DFT results

PBE0-D3(BJ)/SMD//B3LYP-D4 predicts that the aqueous cleavage of the Si-C bond of Si(NH2)3-CH2SiH3 (a cluster model of SiCN) by F⁻ (3 further explicit waters, etchant at 1 mol/L, associative path) (remark: this method missed its lab check) has a Gibbs energy barrier at 25 °C (largest rise from the reactants or any minimum reached first) of 146.7 kJ/mol and a log10 of the Eyring rate per bond in s⁻¹ (25 °C, 1 mol/L of etchant) of -12.9.
r²SCAN+rVV10 predicts that Mg-doped polar orthorhombic ZrO2 (Pca2₁) with Mg on 9.38% of cation sites and charge-compensating vacancies on 4.69% of O sites (zero pressure, one Zr29Mg3O61 SQS) (remark: a more distorted form of the stress-free polar phase is lower) has a volume per cation site of 33.63 Å³ and a mean polar displacement of the anions from their fluorite sites of 0.222 Å.
PBEsol on HSE06 geometries predicts that interstitial H (charge -1; 5.2 Å into the GaN from the interface at the Ga face (0001) of GaN; nearest its centre are H at 0.0 Å, Ga at 1.8 Å and Ga at 1.8 Å) in a stack of GaN with SiO2 films on its polar faces (remark: atoms' shifts narrowly missed their lab check; one small model of the interface) has an initial-state Ga 2p binding-energy shift caused by the defect (one atom 3.7 Å from the defect's centre) of -0.40 eV and an initial-state Ga 2p binding-energy shift caused by the defect (mean over 3 atoms 3.8 Å from the defect's centre) of -0.40 eV.
ωB97X-D3(BJ) gives gaseous Ir(C2H5)F5 a dipole moment of 4.55 D.